We ran r2SCAN on NaLa2RuO6 (P21/c) (at 600 K) and found that its κ_ph ∥ a is 1.7 W/m-K, its b-axis lattice thermal conductivity is 1.6 W/m-K and its lattice thermal conductivity κ_l in the c direction is 1.6 W/m-K.
When Cd2ZnSe2S (Cmc21) (at 300 K) is calculated with r²SCAN+rVV10, the κ_ph ∥ a is 4.5 W/m-K, the b-axis lattice thermal conductivity is 5.0 W/m-K and the lattice thermal conductivity κ_l in the c direction is 5.0 W/m-K.
We ran r²SCAN+U on monoclinic AlMnO5P (P2_1/c) (at a temperature of 600 K) and found that its κ_ph ∥ a is 2.3 W/m-K, its b-axis lattice thermal conductivity is 2.7 W/m-K and its lattice thermal conductivity κ_l in the c direction is 3.0 W/m-K.
When rhombohedral BaO8Se2Zn (R-3) (at a temperature of 300 K) is calculated with r2SCAN, the lattice contribution to the thermal conductivity is 2.0 W/m-K, the phonon thermal conductivity of the isotopically pure crystal is 2.0 W/m-K, the lattice thermal conductivity including grain-boundary scattering (100 nm grains) is 1.7 W/m-K, the phonon thermal diffusivity is 0.88 mm²/s, the C_V per unit volume is 2.25 MJ/(m³ K) and the mode-heat-capacity-weighted average anharmonic linewidth as a percentage of frequency is 3.3.